Calculated properties

Calculations on ReTcB4 [Pmma, no. 51] with r2SCAN yield a net magnetic moment μ of 0.00 μB per atom. With r2SCAN, we obtain for AgUS3 [Pnma, no. 62] a net magnetic moment μ of 0.00 μB per atom. With r2SCAN+rVV10, we obtain for LiBe2InTe4 [I-4, no. 82] a net magnetic moment μ of 0.00 μB per atom. Calculations on skutterudite PrRu4P12 with r2SCAN (remark: 4f moments left out) yield a net magnetic moment μ of 0.00 μB per atom.